compound  symmetry  theory  remark  electron effective mass m* [m_e]
O1-NiO2  P-3m1  LDA  -  0.79
ordered W₀.₅Mo₀.₅O₃  Pmc2₁  rev-vdW-DF2  -  0.80
LaY₃Zr₄O₁₄  R3̄m  PBE  -  0.76
Be₂Mg₂ZnO₅  Imm2  PBEsol  -  0.39
ordered In₀.₅Al₀.₅P  P3m1  PBEsol  -  0.30
ordered HgIn₀.₅Ga₁.₅Se₄  C2  mBJ  -  0.19
HfSnW₂O₁₀  Cm  PBE  doubtful  0.61
Cs₅Rb₆NaO₁₂  Pmm2  WC  -  0.85